First-principles data

| Compound | Space group | Theory | Remark | Result |
|---|---|---|---|---|
| Ta2VS6 | #8 | r²SCAN+rVV10 | - | bulk modulus K 49 GPa |
| 2H-barium nickel trioxide | - | DFT (r2SCAN) | - | calculated bandgap energy 1.66 eV |
| RbYZnTe3(011) slab | #63 | DFT (r2SCAN) | - | surface energy σ 0.30 J m-2 |
| Pr3Re2O9 | #2 | hybrid DFT (HSE06) | 4f levels left out | calculated minimum direct band gap 1.25 eV; calculated band gap with SOC 1.15 eV |